N on O's site next to N on O's site in HfO2 (space group Pca21) (charge +3, spin 1/2, on the O site with 3 Hf at a mean 2.10 Å and the O site with 4 Hf at a mean 2.18 Å, about C1 symmetry, nucleus: O with 3 Hf at 2.04 to 2.16 Å, 2.62 Å from the atom with the most spin) was studied in DD-PBE0 on HSE06 geometries (remark: the electron may be partly the host's own), where its isotropic ¹⁷O hyperfine coupling a equals -9.50 MHz, its axial ¹⁷O hyperfine coupling b (A∥ = a + 2b) equals -4.04 MHz, its quadrupole coupling eQVzz/h of ¹⁷O equals 1.03 MHz and its net spin on the atom (in its Voronoi cell) equals 0.024 electrons.
Os on Al's site in α-Al2O3 (space group R-3c) (charge +2, spin 3/2, about C3 symmetry, nucleus: O with 3 Al at 1.92 to 2.11 Å and 1 Os at 1.96 Å, 1.96 Å from the atom with the most spin, mean of 3 alike) was studied in PBEsol on HSE06 geometries, where its isotropic ¹⁷O hyperfine coupling a equals -1.21 MHz, its axial ¹⁷O hyperfine coupling b (A∥ = a + 2b) equals 2.79 MHz and its net spin on the atom (in its Voronoi cell) equals 0.106 electrons.